glaserite-type Mo2NaCs3O8, gap: G0W0 by the Bethe-Salpeter equation (on r2SCAN's bands) → Bethe-Salpeter binding energy Eb of the first singlet exciton 2.939 eV, first bright exciton energy above S1 349 meV, energy spacing from the lowest singlet exciton (S1) to the first nondark one 74 meV, total oscillator strength per unit volume of the lowest-energy bright exciton 0.22 per nm³, oscillator strength f of the lowest-energy bright exciton, maximized over light polarization 0.3 per nm³, ΔEST 440.6 meV
Mg5Zn(NO3)(OH)7F4 (P21) by the Bethe-Salpeter equation (on r2SCAN's bands) → Bethe-Salpeter binding energy Eb of the first singlet exciton 3.055 eV, energy spacing from the lowest singlet exciton (S1) to the first nondark one 3055 meV, ΔEST 505.4 meV